- Ag(111)/HfO$_2$(110) (polar orthorhombic hafnia structure) stack: r2SCAN+rVV10 with HSE06 band edges φ$_{Bn}$ 2.95 eV
- junction between ZnSe$_{1-x}$Te$_x$ (x = 0.3125) and In$_{0.3125}$Al$_{0.3125}$Ga$_{0.375}$As$_{0.3125}$P$_{0.25}$Sb$_{0.4375}$ on InP(110): HSE06+SOC E$_v$(ZnSe$_{0.6875}$Te$_{0.3125}$) - E$_v$(In$_{0.3125}$Al$_{0.3125}$Ga$_{0.375}$As$_{0.3125}$P$_{0.25}$Sb$_{0.4375}$) -0.747 eV, computed E$_g$(ZnSe$_{0.6875}$Te$_{0.3125}$) 1.696 eV, computed E$_g$(In$_{0.3125}$Al$_{0.3125}$Ga$_{0.375}$As$_{0.3125}$P$_{0.25}$Sb$_{0.4375}$) 1.080 eV
- P-4m2 AlGaAs2(112) [zincblende (110)] on I-42d ZnSnAs2(110), fit 3: hybrid DFT (HSE06) (remark: not checked against measurements) E$_v$(AlGaAs$_2$) - E$_v$(ZnSnAs$_2$) -0.42 eV, E$_c$(AlGaAs$_2$) - E$_c$(ZnSnAs$_2$) 0.68 eV
- amorphous ZrO$_2$/AgRu interface: DFT (r2SCAN) (remark: a learned potential made the glass; this method failed a lab check: effective work function on HfO₂) effective work function 3.963 eV
- Fe$_3$Al(111) deposited on SrIn$_2$P$_2$(0001): r2SCAN+rVV10 with HSE06 band edges (remark: this method failed a lab check: a barrier's change between two metals on one substrate) φ$_{Bn}$ 0.61 eV, φ$_{Bp}$ 0.39 eV
- P-4m2 Si3Ge(112) [diamond structure (110)] on F-43m CdTe(110): r2SCAN+rVV10 work of separation W$_{sep}$ 1.04 J m-2, shortest nearest-neighbor distance across the interface 2.52 Å, dipole-induced potential shift at the interface 0.57 eV
- junction between KTaO$_3$ and AgNbO$_3$ on AgNbO$_3$(001): a dielectric-dependent hybrid+SOC (remark: this method failed a lab check: barrier for electrons) E$_c$(AgNbO$_3$) - E$_c$(KTaO$_3$) -0.574 eV
- hexagonal ZnS(10$\bar{1}$0) [4H polytype] covered by NbTe$_2$(20$\bar{1}$): r2SCAN+rVV10 shortest nearest-neighbor distance across the interface 2.77 Å, dipole-induced potential shift at the interface -0.51 eV
- SrGa$_4$(101) deposited on Ba$_2$TiO$_4$(010): r2SCAN+rVV10 with HSE06 band edges (remark: this method failed a lab check: a barrier's change between two metals on one substrate) φ$_{Bn}$ 1.30 eV, φ$_{Bp}$ 4.46 eV
- 1L-Mo$_x$W$_{1-x}$Te$_2$ (x = 0.5)/1L-MoTeS: r2SCAN+rVV10 with HSE06 band edges (remark: this method failed a lab check: barrier for holes) E$_v$(MoTeS) - E$_v$(Mo$_{0.5}$W$_{0.5}$Te$_2$) -1.166 eV
- Zr$_3$GeO$_8$(001) covered by Th(100): r2SCAN+rVV10 (remark: this method failed a lab check: work of separation) work of separation W$_{sep}$ 3.50 J m-2
- amorphous Si$_{0.9}$Al$_{0.1}$O$_{1.95}$/SiGe$_3$ heterojunction: dielectric-dependent PBE0 (remark: a learned potential made the glass; this method failed its lab check) computed energy gap of the insulator 9.318 eV
- ScAg/ZnO(10$\bar{1}$0) metal-semiconductor junction: DFT (r2SCAN) interfacial energy per unit area (γ$_{int}$) -4.01 J m-2
- amorphous Hf$_{0.8}$La$_{0.2}$O$_{1.9}$/In$_2$AsP heterojunction: DFT (r2SCAN) (remark: a learned potential made the glass; this method failed its lab check) ρ (insulator) 8.178 g/cm3, optical dielectric constant of the insulator 4.008
- amorphous ZrO$_2$/crystalline Nb interface, interfacial oxygen 4.5 nm⁻²: r2SCAN with HSE06 band edges (remark: a learned potential made the glass; doubtful) φ$_{Bp}$ 3.956 eV
- TiAl(101) covered by In(101): r2SCAN+rVV10 work of separation W$_{sep}$ 2.09 J m-2, shortest nearest-neighbor distance across the interface 2.73 Å, contact potential difference (CPD) -0.42 eV